DFT results

Crystal	Case	Theory	Remark	Result
V_O defect in amorphous In-Zn oxide, In/Zn = 5/1	electron chemical potential at the CBM, 19 sampled sites that can bind excess electrons	HSE06 (relaxed in HSE06)	a learned potential made the glass; not checked against measurements	share of sites whose stable charge is +2 95 %; share of sites whose stable charge is 0 5 %
V_O defect in amorphous In-Zn oxide, In/Zn = 1/1	electron chemical potential at the CBM, 25 sampled sites that can bind excess electrons	r2SCAN	a learned potential made the glass; not checked against measurements	share of sites whose stable charge is +2 92 %; share of sites whose stable charge is 0 8 %
V_O defect in amorphous Ga-Zn oxide, Ga/Zn = 2/1	electron chemical potential at the CBM, 32 sampled sites that can bind excess electrons	HSE06 (relaxed in HSE06)	a learned potential made the glass; not checked against measurements	share of sites whose stable charge is +2 9 %